DFT results

DFT-PBEsol run on Rb2HfIBr5 (I4mm) (remark: without LO-TO splitting) finished: ω_max(Γ) = 198 1/cm